r2SCAN meta-GGA run on Mn-Co-Pt-Ni compound Mn2Co3Pt4Ni3 [P2/m], +4.5% equibiaxial strain in (001), other strain components zero finished: magnetic moment per atom = 1.47 μ_B/atom
HSE06 hybrid DFT run on ordered Sc2MnFeSi1.5Ge0.5 [Pm], (010) biaxial strain, ε = +3% finished: magnetic moment per atom = 1.08 μ_B/atom
r2SCAN meta-GGA run on K2MnCl4Br2 [I4/mmm] finished: magnetic moment per atom = 0.33 μ_B/atom
HISS run on Er-Zr-Co compound ErZrCo2 [Fm-3m] finished: magnetic moment per atom = 1.08 μ_B/atom